Calculated properties

Formula, Symmetry, Method, Hole effective mass (harmonic mean over directions) [m_0]
YGaAl2N4, C2/m, DFT-PBEsol, 0.445